DFT results

Crystal, Space group, System, lab value, Method, Calculated band gap E_g [eV]
trigonal ZnMg2As2, P3m1, "(0001) plane strained biaxially by -2.25%, remaining dimensions unchanged", -, HSE12s, 1.25
orthorhombic MgCaS2, Cmcm, -, -, DD-r2SCANH, 4.83
FeB-type HfSi, -, (100) in-plane biaxial strain of +0.5%, -, HSE12s, 0.00
rhombohedral GaCuPdBa, R3m, (0001) in-plane biaxial strain of -1.5%, -, AM05, 0.00
PtCu3, R-3m, -, "PtCu3 (disordered fcc (A1), Fm-3m): band gap 0 eV (metallic, no gap)", HSE12s, 0.00
Sr2MnSnO6, I4/m, -2.4% biaxial strain in the (001) plane, -, AK13, 1.32
monoclinic Zn2HgCdS4, Cm, under 2 GPa, -, DFT-r2SCAN, 1.45
cubic HgKCsTe, F-43m, -, -, DFT-PBEsol, 1.87
tetragonal InBa2O3Br, P4/nmm, -, -, GW (G₀W₀@PBE), 3.07
Zr6N, P-31m, -, -, HSE12s, 0.00
rhombohedral TiLa2CaO6, R-3, -, -, r2SCANh, 4.67
tetragonal In4N2PAs, I-4, -, -, DFT-HSE06, 0.38
cubic CdPt4Ba, F-43m, (001) in-plane biaxial strain of -2%, -, DFT-HSE06, 0.00
trigonal In4PAsSb2, P3m1, -, -, rev-vdW-DF2, 0.00
CuNiSb2, P-3m1, -, -, DFT-HSE06, 0.00
hexagonal GaTa4C2As, P-6m2, -, -, DFT (LDA), 0.00